Calculated properties

monoclinic NaLiO4 in P2/m | MACE-MPA-0 (machine-learned potential) | formation enthalpy: -1.0 eV per atom